Computed values

PBEsol gives TiZnMg$_{2}$ (space group P4/mmm) a volume of 17.5 Å^3/atom.
r2SCAN+D3(BJ) gives MgAgP (space group P4/nmm) a volume of 17.3 Å^3/atom.
MACE-MPA-0 (machine-learned potential) gives Y$_{10}$BC (space group P2$_{1}$/m) (2/2 superlattice) a volume of 28.3 Å^3/atom.
PET-MAD-S 1.6 (machine-learned potential) predicts that TiRh$_{4}$ZnCdAl (space group P4/mmm) (1/1 superlattice) has a volume of 14.4 Å^3/atom.